Computed values

r2SCAN+rVV10 gives antipolar Pbca-Hf₀.₅Zr₀.₅O₂ with 9.38% of the host cations replaced by gallium and 9.38% by vanadium (relaxed lattice parameters and positions (zero stress), one Hf₁₃Zr₁₃Ga₃V₃O₆₄ SQS, no configurational averaging) an ECN(Ga) of 5.1, a mean bond length at Ga sites of 1.993 angstrom, an ECN(Hf) of 6.8, a mean bond length at Hf sites of 2.128 angstrom, an ECN(Zr) of 6.7 and a mean bond length at Zr sites of 2.139 angstrom.